DFT results

r2SCAN run on amorphous InGaZnO4, In atom (neighbours O at 2.09, 2.12, 2.13 and 2.24 Å; H at 2.12 Å; nearest metal Ga at 3.27 Å; 2.12 Å from the defect) at an O vacancy holding one H (charge 0; as H on metal; the missing O was bonded to 3 In and 1 Zn; nearest metals Zn at 1.8 Å, In at 1.9 Å, In at 2.3 Å, In at 2.3 Å and Ga at 3.5 Å) (remark: not checked against measurements; a learned potential made the glass; it may ionize in a larger cell; this method's Ga and In couplings were 30 to 70% too small in two measured radicals; the isotropic part lacks core polarization; this form is never the stable one in HSE06) finished: isotropic ¹¹⁵In hyperfine coupling = 330 MHz, principal ¹¹⁵In hyperfine value (smallest in size) = 312 MHz, principal ¹¹⁵In hyperfine value (middle in size) = 313 MHz, principal ¹¹⁵In hyperfine value (largest in size) = 364 MHz